When B_Mo in Mo(100) (site depth 3.0 Å) is calculated with BEEF-vdW on rescaled rev-vdW-DF2 geometries (remark: the same calculation in rev-vdW-DF2 missed its lab check on pure metals), the substitution energy (B taken from gaseous BH3 minus 3/2 H2, Mo returned to solid Mo) is 0.82 eV and the segregation energy (from the like site 4.6 Å deep, negative if this site is favored) is -0.63 eV.
When IrSn2 intermetallic (Fm-3m) (structure optimized with r2SCAN) is calculated with LAK + Boltzmann transport with a constant mean free path (remark: the same calculation in r2SCAN missed its lab check), the ordinary weak-field Hall coefficient at 295 K (negative if electron-like) is 3.70 ×10⁻¹⁰ m³/C.
When the point defect Na_Ga in beta-gallium(III) oxide (charge -2, on the Ga site with 6 O at 1.94 to 2.07 Å, atom: O with 2 Ga at 1.78 Å and 1 Na at 2.11 Å, 2.1 Å from the defect) is calculated with r2SCAN ΔSCF (remark: such values missed their lab check), the core-level O 1s binding-energy shift (relative to the same site in the perfect crystal) is -1.69 eV, the core-level O 1s binding-energy shift (relative to the mean over O's sites in the perfect crystal) is -1.57 eV, the initial-state part of the O 1s shift (relative to the same site in the perfect crystal) is -1.81 eV and the final-state (screening) part of the O 1s shift (relative to the same site in the perfect crystal) is 0.12 eV.
When gaseous TiCl3(OH)⁻ (doublet, anion of: trichloro(hydroxo)titanium) is calculated with ωB97X-D3(BJ), the highest Hirshfeld spin population on one Cl atom is 0.04 and the Hirshfeld spin population on the hydroxo ligand is 0.01.
We ran ωB97M-V//ωB97X-D3(BJ) on gaseous WF3(OH) (name: trifluoro(hydroxo)tungsten) and found that its W 5d share of the orbital emptied by vertical ionization is 67 %, its W 6s share of the orbital emptied by vertical ionization is 26 %, its F 2p share of the orbital emptied by vertical ionization is 4 % and its root-mean-square radius of the orbital emptied by vertical ionization is 1.4 Å.
We ran ωB97M-V//ωB97X-D3(BJ) on the gas-phase dissociative ionization e⁻ + ZnEt(SMe) → Zn(SMe)⁺ + C2H5 + 2 e⁻ (remark: not checked against measurements) and found that its thermochemical threshold energy at 0 K is 10.60 eV.
When the Si–O bond-breaking reaction in the etching of SiO2 by aqueous OH⁻ with N(CH3)4⁺, modeled by the Si(OSiH3)2F-OSiH3 cluster (associative route in 1 M pre-associated etchant with 3 extra explicit solvent waters) is calculated with ωB97M-V/C-PCM//B3LYP-D4 (remark: this method missed its lab check), the Gibbs energy of the reactant complex relative to the separated reactants (25 °C) is 34.5 kJ/mol, the Gibbs energy of the first transition state relative to the separated reactants (Si-O forms, 25 °C) is 49.0 kJ/mol, the Gibbs energy of the intermediate relative to the separated reactants (adduct, 25 °C) is -42.2 kJ/mol, the Gibbs energy of the second transition state relative to the separated reactants (Si-O breaks, 25 °C) is 8.3 kJ/mol and the Gibbs energy of the product complex relative to the separated reactants (25 °C) is -26.9 kJ/mol.
We ran HSE06 on an O vacancy with added N near the interface of orthorhombic Hf0.5Zr0.5O2(100) on amorphous SiO2 (0.3 Å from interface 1, on the orthorhombic Hf0.5Zr0.5O2 side) (remark: one site in one model; the passivant doesn't stay bonded at the defect) and found that its net spin moment (charge state +4) is 1 μB, its length of the N atom's shortest bond, to O (charge state +4) is 1.127 Å, its intrinsic atomic orbital (IAO) charge of the N atom (charge state +4) is 0.05 e and its largest Hirshfeld spin of one atom, on N (charge state +4) is 0.46 μB.